Calculated properties

Crystal, Case, Theory, Remark, Share of the assigned vibration in the band [%]
"hydroxylated m-HfO2(-111) surface (OH coverage: 2.3 nm⁻² terminal, 2.3 nm⁻² bridging)", "band of the Hf-Cl stretch of Cl bonded to Hf (mixed with the skeletal bend at Hf bonded to three Cl and three O; skeletal bend at Hf bonded to Cl and six O; one mode per cell) at the reacting site before the step O-HfCl3* + H2O → O-HfCl2(OH)* + HCl (earlier: HfCl4 binds at O-H and loses Cl as HCl), 1.3 nm² cell", r²SCAN+rVV10, "less sure, as it couples to atoms that were held", 43